DFT results

* adsorbate-free Cu (111) facet, surface Cu atom (bonded to 9 Cu, and to N of the adsorbate; 0.1 Å above the adsorbate-free surface's top heavy atom; one of 2 alike) beside intact adsorbed NH2, surface coverage 1.14 nm⁻²: r2SCAN+rVV10 smallest bond length d(Cu–Cu) 2.50 Å, largest bond length d(Cu–Cu) 2.61 Å, surface–adsorbate Cu–N bond length 1.96 Å